First-principles data

Formula	Symmetry	Functional	Density [g/cm³]	Energy above competing phases [meV/atom]	Cohesive energy [eV/atom]
hexagonal CaInN	P6_3mc	r2SCAN+rVV10	5.07	145	3.87